Computed values

## reaction MoOCl4(g) → MoCl4(g) + O(g)
CCSD(T)//ωB97X-D3(BJ) results
remark: not checked against measurements; some of this molecule's thresholds have a large triples correction
bond dissociation energy at 0 K: 4.83 eV

## 1T-ZrS2 monolayer, free-standing, with adjacent upper-face and lower-face S vacancies at minimum separation and one K atom
HSE06+rVV10 on r2SCAN+rVV10 geometries results
remark: the same calculation in r2SCAN+rVV10 missed its lab check; includes a lasting relaxation of the sheet; the empty opening is metastable
binding energy (at its deepest site, against the free atom, positive if bound): 2.72 eV
energy relative to the free atom (at the transition state for passing through): -0.57 eV
energy relative to an adatom on the pristine sheet (at its deepest site): 0.12 eV
energy relative to an adatom on the pristine sheet (at the transition state for passing through): 2.27 eV

## cation–anion co-doped tetragonal HfO2 (P42/nmc) with Sc on 3.12% of cation sites and H on 1.56% of anion sites, fully relaxed, single Hf31ScO63H SQS
HSE06 results
remark: the same calculation in r2SCAN+rVV10 missed its lab check; functionals disagree widely
mean static permittivity (at fixed strain): 81.5
lowest principal static permittivity (at fixed strain): 17.5
middle principal static permittivity (at fixed strain): 112.6
highest principal static permittivity (at fixed strain): 114.5

## In–O bond cleavage in In(OH)F(H2O)-OIn(OH)2(H2O) (a cluster model of In2O3) by HF2⁻ in aqueous solution, 3 additional explicit water molecules, 1 M etchant, pathway in which the metal first binds the incoming group
r2SCAN-D4/SMD//B3LYP-D4 results
remark: this method missed its lab check; the change with temperature is unreliable; rough, as its top isn't a saddle; the metal has fewer neighbors than in many solids, so may react far more easily than its film; the metal may hold too few waters; ωB97M-V's barriers on metals are below measured ones; forms with a further bridge, which can be much lower, were left out
log10 of the Eyring rate per bond in s⁻¹ (80 °C, 1 mol/L of etchant): 7.1

## gas-phase protolytic ligand exchange between TiF4 and CH3CH(CH3)OH forming Ti(CH3CH(CH3)O)F3 and HF
ωB97X-D3(BJ) results
activation entropy at 298 K and 1 bar (from separated reactants, singlet path): -164.6 J/(mol K)
zero-point contribution to the activation enthalpy (from separated reactants, singlet path): -5.1 kJ/mol

## 4H-SiC, Be atom occupying a C lattice site (BeC), C(k) site, total magnetization 2 μ_B (q = 0) and 1 μ_B (q = -1)
HISS results
remark: the same atoms are lower as another defect; the spin is unsure; such values missed their lab check
emission width at 0 K (electron capture at charge 0): 0.42 eV
emission width at 0 K (hole capture at charge -1): 0.42 eV

## the gas-phase ion-pair formation e⁻ + MoCl3(OtBu) → MoCl2(OtBu)⁺ + Cl⁻ + e⁻
r2SCAN-D4//ωB97X-D3(BJ) results
remark: not checked against measurements
thermochemical threshold energy at 0 K: 7.51 eV

## Al2Y (Fd-3m), structure optimized with r2SCAN
PBEsol results
mean Fermi velocity: 4.41 ×10⁵ m/s

## CH3CHC(O)CHCHCHC* + O* → CH2CHC(O)CHCHCHC* + OH* step on the (111) surface of Rh
optB88-vdW//rev-vdW-DF2 results
remark: the same calculation in rev-vdW-DF2 missed its lab check; the barrier may be too low, as DFT didn't follow the whole path
activation barrier from the separately adsorbed reactants: 1.25 eV

## rutile TiO2 (P42/mnm), Ag on Ti's site, net spin 1 μB at charge -2 and 0 μB at charge -3
DD-r2SCAN results
remark: depends on the cell's size; the host also self-traps holes; such values missed their lab check
vertical emission energy if radiative (hole capture at charge -3): 1.11 eV
vertical photoionization energy (hole release from charge -2): 2.66 eV

## NH2NH adsorbed on Ru(0001) precovered with 0.6 cymene per nm², 1.59 nm² cell, cymene: p-cymene
optB88-vdW//rev-vdW-DF2 results
remark: the same calculation in rev-vdW-DF2 missed its lab check on clean surfaces; the clean surface's cell may differ in width
change in adsorption energy from the clean surface (positive if weaker): 0.16 eV

## the reaction AlH2(CH3CH(CH3)O)* → AlH2* + CH3CH(CH3)O* on Al-terminated γ-TiAl(110)
harmonic transition-state theory on rev-vdW-DF2 results
remark: this method missed its lab check on barriers
log10 of the forward rate constant in s⁻¹ (200 °C): 7.3
log10 of the forward rate constant in s⁻¹ (300 °C): 8.2
log10 of the forward rate constant in s⁻¹ (400 °C): 8.9
log10 of the backward rate constant in s⁻¹ (300 °C, per site at unit coverages): 10.5
log10 of the reaction probability per collision from the gas (300 °C): 0.0